| Compound | Symmetry | Case | Method | Remark | Result |
|---|---|---|---|---|---|
| free pair of neutral yttrium and cadmium atoms | - | zero of energy at infinitely separated atoms, lowest electronic state obtained | scalar-relativistic Hartree-Fock | not checked against measurements | interaction energy (2.2 Å apart) 3.652 eV; interaction energy (2.4 Å apart) 2.053 eV; interaction energy (2.6 Å apart) 1.234 eV; interaction energy (2.8 Å apart) 0.811 eV; interaction energy (3 Å apart) 0.493 eV |
| Hf adatom on a free-standing 1H-WS2 monolayer with a nearest-neighbour S divacancy in the top layer | - | TS for passing through the sheet | r2SCAN+rVV10 | - | deformation energy of the sheet 6.36 eV |
| the gas-phase reaction Ba(iPr-fmd)2 → Ba(iPr-fmd) + iPr-fmd | - | iPr-fmd: N,N'-diisopropylformamidinato | ωB97M-V//PBE0-D3(BJ) | not checked against measurements | bond dissociation enthalpy at 298 K 414.3 kJ/mol; Gibbs energy of reaction at 298 K and 1 bar 352 kJ/mol; Gibbs energy of reaction at 500 K and 1 bar 306 kJ/mol; Gibbs energy of reaction at 700 K and 1 bar 260 kJ/mol |
| polar orthorhombic (Pca2_1) Hf0.5Zr0.5O2, Nb on 12.5% of cation sites, compensating cation vacancies on 3.12% of cation sites | - | zero stress, single Zr14Hf13Nb4O64 SQS, single domain, axis 1 ∥ long axis, axis 3 ∥ P (fluorite reference) | r2SCAN+rVV10 | not checked against measurements | piezoelectric constant e33 -1.92 C/m²; piezoelectric constant e31 -2.56 C/m²; piezoelectric constant e32 -2.33 C/m²; piezoelectric constant e15 -0.34 C/m²; piezoelectric constant e24 0.47 C/m² |
| gas-phase dissociation Ta(vinyl)Cl4 → Ta(vinyl)Cl3 + Cl | - | - | PBE0-D3(BJ)//ωB97X-D3(BJ) | not checked against measurements | bond dissociation energy at 0 K 3.73 eV |
| α-quartz silicon dioxide | - | V_O–Hf_Si complex, overall spin moment 1 μB when the defect charge is +1, 0 μB when it is 0 | HSE06 | one charge is never the lowest (negative U); such barriers missed their lab check, and real ones can be far lower | Marcus capture barrier (electron capture at charge +1) 2.34 eV; classical capture barrier from the configuration-coordinate curves (hole capture at charge 0) 0.28 eV; Marcus capture barrier (hole capture at charge 0) 0.17 eV |
| fluorinated alpha-Al2O3(0001), 10.2 F/nm² | - | reaction Al* + NH3(g) → Al(NH3)* at a top Al atom (originally bonded to 3 F and 3 O), surface: rebuilt, cell area: 1.37 nm² | r2SCAN+rVV10 | not checked against measurements; a state may be metastable; the starting site has a lower form; the surface has many rebuilt forms, and lower ones may exist | reaction energy of the ligand's uptake -2.29 eV |
| monoclinic zirconium dioxide | P21/c, No. 14 | point defect F_O, O site (3 × Zr, 2.05–2.16 Å), q = +1 | r2SCAN | - | Bader charge of Zr (mean over 2 atoms 2.2 Å from the defect's centre) 2.67 e; Bader charge of Zr (one atom 2.3 Å from the defect's centre) 2.67 e; Bader charge of O (one atom 2.5 Å from the defect's centre) -1.36 e; Bader charge of O (one atom 2.6 Å from the defect's centre) -1.30 e; Bader charge of O (one atom 2.7 Å from the defect's centre) -1.30 e; Bader charge of O (mean over 3 atoms 2.8 Å from the defect's centre) -1.30 e |
| a-SiC:H with 42 at.% H (modeled as Si40C44H60) | - | reaction Si-C + HF → Si-F + H-C of one molecule with one Si-C bond, one 1.9 Å bond, chosen for its low-lying saddle point, between the attacked Si (bonded to 4 C) and the leaving C (bonded to 4 Si, at 86°, 121° and 122° to the bond) | PBE0-D3(BJ) on r2SCAN+rVV10 geometries | the same calculation in r2SCAN+rVV10 missed its lab check on reaction energies; the glass is a bond-switching model | reaction energy (from the free gas and the empty glass, negative if favourable) 0.28 eV |
| the gas-phase dissociation SiHFClBr → SiHFCl + Br | - | - | B2GP-PLYP-D3(BJ)//ωB97X-D3(BJ) | not checked against measurements | bond dissociation energy at 0 K 4.05 eV |
| gaseous GeH3(NEt2)⁺ | - | doublet, cation of: (diethylamino)germane | ωB97X-D3(BJ) | - | Ge-H distance (center to ligand) 1.522 Å; Ge-N distance 1.948 Å; H-Ge-H angle 115 degrees; smallest H-Ge-N angle 102 degrees; largest H-Ge-N angle 104 degrees |
| rhombohedral Al5Mo | R-3c, No. 167 | - | LAK | not checked against measurements | ballistic conductance per area (across the (0001) plane) 0.374 ×10¹⁵ S/m²; ballistic conductance per area (across the (10-10) plane) 0.345 ×10¹⁵ S/m²; ballistic conductance per area (across the (11-20) plane) 0.341 ×10¹⁵ S/m²; ballistic conductance per area (across the (10-11) plane) 0.346 ×10¹⁵ S/m²; ballistic conductance per area (mean over all planes) 0.349 ×10¹⁵ S/m² |
| the (334)[1-10] symmetric tilt grain boundary in C11b MoSi2 | - | - | LAK + Landauer transport | the same calculation in r2SCAN missed its lab check on pure metals' clean boundaries; sensitive to the cell, as the crystal has few channels | specific resistance 19.5 fΩ m²; mean electron reflection probability 68.7 %; Landauer conductance per area 0.03517 ×10¹⁵ S/m² |
| cubic Al2Lu | Fd-3m, No. 227 | point defect Lu_i, most stable open-site configuration found, dumbbells excluded | RPBE + dilute-defect thermodynamics with r2SCAN vibrations | not checked against measurements | log10 of the equilibrium concentration per lattice site at 400 °C (stoichiometric crystal) -41.3; log10 of the equilibrium concentration per lattice site at 400 °C (0.2 at.% excess Al) -46.0; log10 of the equilibrium concentration per lattice site at 400 °C (0.2 at.% excess Lu) -36.6 |
| S-Al2CuMg | - | - | RPBE | not checked against measurements | ballistic conductance per area (across the (001) plane) 0.657 ×10¹⁵ S/m²; ballistic conductance per area (across the (100) plane) 0.615 ×10¹⁵ S/m²; ballistic conductance per area (across the (010) plane) 0.484 ×10¹⁵ S/m²; ballistic conductance per area (across the (110) plane) 0.610 ×10¹⁵ S/m²; ballistic conductance per area (across the (101) plane) 0.661 ×10¹⁵ S/m²; ballistic conductance per area (across the (011) plane) 0.628 ×10¹⁵ S/m² |
| gas-phase reaction InF2(OH) → InF(OH) + F | - | - | CCSD(T)//PBE0-D3(BJ) | not checked against measurements | bond dissociation enthalpy at 298 K 435.0 kJ/mol |
| α-Ga2O3 | R-3c | As on O's site | DD-RSH-CAM | the carriers may be the host's own; a charge may not be stable; this method missed its lab check | highest stable charge 7 e |
| the reaction Co(iPr-dad)* → Co(CH3CH(CH3)NCHCNCH(CH3)CH3)* + H* on Co/Si-terminated CoSi(100) | - | iPr-dad: 1,4-diisopropyl-1,4-diazabutadiene | optB88-vdW//rev-vdW-DF2 | the same calculation in rev-vdW-DF2 missed its lab check; the program warned about an electronic state | activation barrier from the adsorbed reactant 0.73 eV |
| monoclinic HZO | Pc, No. 7 | point defect Zn_Hf, polar orthorhombic phase, Hf and Zr in alternate (001) planes, charge -2, atom: Zr with 7 O at 1.98 to 2.27 Å, 3.5 Å from the defect | r2SCAN | - | Bader charge of Zr (ground state) 2.65 e; change in the Bader charge of Zr (from the perfect crystal) -0.03 e |
| the gas-phase reaction Sb(NMe2)3 → SbH(NMe2)2 + MeN=CH2 | - | - | r2SCAN-D4//PBE0-D3(BJ) | not checked against measurements | reaction enthalpy at 298 K 113.1 kJ/mol |
| surface reaction CCHCHCCHC_ads → CHCCHCHC_ads + C_ads over Ir(111) | - | - | harmonic transition-state theory on optB88-vdW//rev-vdW-DF2 | the same calculation in rev-vdW-DF2 missed its lab check on barriers | log10 of the forward rate constant in s⁻¹ (200 °C) -0.1; log10 of the forward rate constant in s⁻¹ (300 °C) 2.2; log10 of the forward rate constant in s⁻¹ (400 °C) 3.9; log10 of the backward rate constant in s⁻¹ (300 °C, per site at unit coverages) 3.5 |
| dissociation of adsorbed CHCHCHC into adsorbed CCHCHC and H on Si/Ti-terminated C54 TiSi2(131) (a < b < c setting) | - | - | rev-vdW-DF2 | not checked against measurements | reaction energy (each species adsorbed separately) 0.52 eV |
| bare monoclinic HfO2(-111) | - | O atom (bonded to C, and to Hf of the surface) of intact adsorbed acetic acid, coverage 0.76 per nm² | r2SCAN on r2SCAN+rVV10 geometries | at best metastable, as a reacted form is lower | Bader charge of O (ground state) -1.28 e; Bader charge of O (with the core hole, counting its charge) -0.73 e; adsorbate's gain of Bader electrons with the core hole (which overstates the charge transfer) 0.31 |
| the reaction CCHCHCHCC* → CHCHCHCC* + C* on Mo/N-terminated β-Mo2N(001) | - | - | harmonic transition-state theory on optB88-vdW//rev-vdW-DF2 | the same calculation in rev-vdW-DF2 missed its lab check on barriers | log10 of the forward rate constant in s⁻¹ (200 °C) 2.8; log10 of the forward rate constant in s⁻¹ (300 °C) 4.4; log10 of the forward rate constant in s⁻¹ (400 °C) 5.6; log10 of the backward rate constant in s⁻¹ (300 °C, per site at unit coverages) -0.8 |
| gas-phase reaction InMe2Cl + NH3 → InMeCl(NH2) + CH4 | - | - | CCSD(T)//PBE0-D3(BJ) | not checked against measurements; the barrier from the reactants' complex may be much higher | activation enthalpy at 298 K (one step, from separated reactants) 88.5 kJ/mol |
| rutile-structured TiO2 with 1 aluminum substituted for titanium and 1 interstitially incorporated hydrogen per 8 formula units | - | -2% biaxially strained (001) film, most favorable arrangement found, P1 structure, a ≤ b in the ideal rutile setting | r2SCAN+rVV10 | this method missed its lab check; r2SCAN+rVV10 missed a lab check of how strain shifts anatase's soft mode; undoped rutile TiO2 comes out much too soft | soft-mode frequency along a 55 cm-1; soft-mode frequency along b 55 cm-1; soft-mode frequency along c 110 cm-1; soft-mode share of the ionic permittivity along a 0.23; soft-mode share of the ionic permittivity along b 0.26; soft-mode share of the ionic permittivity along c 0.14 |
| antipolar Pbca phase of Hf0.5Zr0.5O2 with Bi substituted on 18.8% of the cation sites and 4.69% of the O sites vacant for charge compensation | - | fully relaxed, single Hf13Zr13Bi6O61 SQS | r2SCAN | not checked against measurements | energy relative to the polar Pca21 phase 6.6 meV per formula unit |
| one added water molecule (whole or as two hydroxyls) in amorphous In-Zn oxide (In:Zn = 1:5) | - | at a site beside a void where it rests at charge 0 as two hydroxyls, with O bonded to Zn at 1.97 Å, Zn at 2.07 Å, Zn at 2.10 Å, and O bonded to Zn at 1.94 Å, Zn at 2.01 Å, In at 2.21 Å, Fermi level at the conduction band minimum, against water vapour | HSE06 | a learned potential made the glass; not checked against measurements, and a related check on crystals missed; without dispersion; one site in one model | formation energy (charge 0) -1.16 eV |
| an isolated pair of neutral Tc and Cs atoms | - | lowest electronic state found, relative to the separate atoms | scalar-relativistic MP2 | not checked against measurements | interaction energy (0.35 Å apart) 8874.4 eV; interaction energy (0.4 Å apart) 6126.1 eV; interaction energy (0.45 Å apart) 4423.7 eV; interaction energy (0.5 Å apart) 3288.4 eV; interaction energy (0.6 Å apart) 1878.9 eV; interaction energy (0.7 Å apart) 1088.6 eV |
| dissociative electron capture by gaseous C2HF5 to form the CF3⁻ anion and neutral CHF2 | - | parent molecule: pentafluoroethane | ωB97M-V//ωB97X-D3(BJ) | not checked against measurements | thermochemical threshold energy at 0 K 2.30 eV |
| SrPb3 | Pm-3m | r2SCAN structure | r2SCAN + SOC + Boltzmann transport with a constant mean free path | not checked against measurements; the lattice has imaginary phonons at 295 K in one or more functionals | transverse orbital magnetoresistance Δρ/ρ (averaged over three axes, with field times mean free path at 100 T nm) 3.7 %; transverse orbital magnetoresistance Δρ/ρ (averaged over three axes, with field times mean free path at 1000 T nm) 76 %; longitudinal orbital magnetoresistance Δρ/ρ (averaged over three axes, with field times mean free path at 100 T nm) 0.80 %; longitudinal orbital magnetoresistance Δρ/ρ (averaged over three axes, with field times mean free path at 1000 T nm) 9.5 % |
| InGaZnO4 (space group R3m) with 6.25% Zr substitution on the Zn sublattice (7.7×10²⁰ cm⁻³) | - | Ga/Zn layer-ordered crystal, periodic neutral dopants, pristine r2SCAN cell, no SOC | LAK on r2SCAN geometries | the same calculation in HSE06 missed its lab check | rise of the absorption edge (undoped host with as many electrons in rigid bands) 1.409 eV; optical effective mass (undoped host with as many electrons in rigid bands) 0.497 m_e; unscreened plasma energy (undoped host with as many electrons in rigid bands) 2.06 eV |